{"compound": "21R-SiC", "system": "-2% biaxial strain parallel to (0001)", "method": "PBEsol", "strain perpendicular to the (0001) plane [%]": 0.442}
{"compound": "Si₆CGe₅", "space_group": "P3m1", "system": "-3% biaxial strain parallel to (0001)", "method": "PBEsol", "strain perpendicular to the (0001) plane [%]": 1.366}
{"compound": "Ru₂Ir₅Co₅", "space_group": "P3m1", "system": "-1.5% biaxial strain parallel to (0001)", "method": "PBEsol", "strain perpendicular to the (0001) plane [%]": 1.041}
{"compound": "ordered ZnS₀.₅Se₀.₅", "space_group": "P3m1", "system": "+3% biaxial strain parallel to (0001)", "method": "PBEsol", "strain perpendicular to the (0001) plane [%]": -1.848}
{"compound": "Ti₃VC₂N₂", "space_group": "R3m", "system": "-4.5% biaxial strain parallel to (0001)", "method": "PBEsol", "strain perpendicular to the (0001) plane [%]": 3.093}
{"compound": "Bi₅SbTe₆", "space_group": "P3m1", "system": "+0.75% biaxial strain parallel to (0001)", "method": "PBE+D3(BJ)", "strain perpendicular to the (0001) plane [%]": -0.792}
{"compound": "YbMg₂Bi₂", "space_group": "P3̄m1", "system": "-1.2% biaxial strain parallel to (0001)", "method": "PBE", "strain perpendicular to the (0001) plane [%]": 0.861}
{"compound": "Ti3C2Ge", "space_group": "P63/mmc", "system": "-2.4% biaxial strain in the (0001) plane", "method": "PBE", "strain perpendicular to the (0001) plane [%]": 1.335}
{"compound": "SrAg₄PSb", "space_group": "R3m", "system": "-2% biaxial strain parallel to (0001)", "method": "PBEsol", "strain perpendicular to the (0001) plane [%]": 1.760}
{"compound": "Na6PBi", "space_group": "R-3m", "system": "+3.6% biaxial strain in the (0001) plane", "method": "PBEsol", "strain perpendicular to the (0001) plane [%]": -0.407}
{"compound": "Mg2ZnO3", "space_group": "P-3m1", "system": "+2% biaxial strain in the (0001) plane", "method": "PBEsol", "strain perpendicular to the (0001) plane [%]": -1.059}
{"compound": "VAlO₃", "space_group": "R32", "system": "+0.5% biaxial strain parallel to (0001)", "method": "PBEsol", "strain perpendicular to the (0001) plane [%]": -0.428}
{"compound": "Al₂NP", "space_group": "R3m", "system": "+0.75% biaxial strain parallel to (0001)", "method": "PBE", "strain perpendicular to the (0001) plane [%]": -0.308}
{"compound": "OsAgS₃", "space_group": "R3c", "system": "-2% biaxial strain parallel to (0001)", "method": "PBE", "strain perpendicular to the (0001) plane [%]": 3.322}
{"compound": "1T-TaSe₂", "system": "-4.5% biaxial strain parallel to (0001)", "method": "PBE+D3(BJ)", "strain perpendicular to the (0001) plane [%]": 2.858}
{"compound": "wurtzite ZnS", "space_group": "P63mc", "system": "-1% biaxial strain in the (0001) plane", "method": "PBE", "strain perpendicular to the (0001) plane [%]": 0.583}
{"compound": "2H-CuAlO₂", "system": "-1.2% biaxial strain parallel to (0001)", "method": "PBEsol", "strain perpendicular to the (0001) plane [%]": 0.388}
{"compound": "ordered SnS₁.₅Te₀.₅", "space_group": "P3m1", "system": "-2.4% biaxial strain parallel to (0001)", "method": "PBE+D3(BJ)", "strain perpendicular to the (0001) plane [%]": 2.213}
{"compound": "Sb₂S₃", "space_group": "R3̄m", "system": "+1% biaxial strain parallel to (0001)", "method": "PBE+D3(BJ)", "strain perpendicular to the (0001) plane [%]": -1.049}
{"compound": "Si₆GeC₅", "space_group": "P31m", "system": "+1% biaxial strain parallel to (0001)", "method": "PBE", "strain perpendicular to the (0001) plane [%]": -0.204}
{"compound": "Co₃NiSi₈", "space_group": "R3̄m", "system": "+3% biaxial strain parallel to (0001)", "method": "PBE", "strain perpendicular to the (0001) plane [%]": -1.926}
{"compound": "alpha-quartz SiO2", "space_group": "P3221", "system": "+1% biaxial strain in the (0001) plane", "method": "r2SCAN", "strain perpendicular to the (0001) plane [%]": -0.234}
{"compound": "BaSrLaRuO₆", "space_group": "R3", "system": "-4.5% biaxial strain parallel to (0001)", "method": "PBE", "strain perpendicular to the (0001) plane [%]": 9.511}
{"compound": "BaSrZr₂O₆", "space_group": "R3m", "system": "+1.5% biaxial strain parallel to (0001)", "method": "PBEsol", "strain perpendicular to the (0001) plane [%]": -1.242}